Computed values

We ran DFT-PBE on substitutional N on the C site in Al₂CS (space group No. 160) ((0001) biaxial strain ε_∥ = -2% (ordered-cell indexing), 1 of 7 sublattice sites) (remark: doubtful) and found that its total magnetization of the cell is 0.087 μB and its highest spin moment of any atom is 0.001 μB.
We ran DFT-PBEsol on substitutional Hf on the Ta site in TaNbO₅ (space group No. 6) (sublattice concentration 1/4) (remark: doubtful) and found that its total magnetization of the cell is 0.144 μB and its highest spin moment of any atom is 0.017 μB.
When substitutional Y on the Zr site in ZrO₂ (space group No. 68) (doped with 12.5% yttrium and biaxially strained by +1.5% in the (110) plane) is calculated with DFT (LDA) (remark: doubtful), the total magnetization of the cell is 0.000 μB and the highest spin moment of any atom is 0.000 μB.
When substitutional Ga on the Si site (site 2 of 2) in MgZnSi₂O₆ (space group No. 146) (7.14% Ga doping) is calculated with DFT-PBE, the total magnetization of the cell is 0.999 μB and the highest spin moment of any atom is 0.066 μB.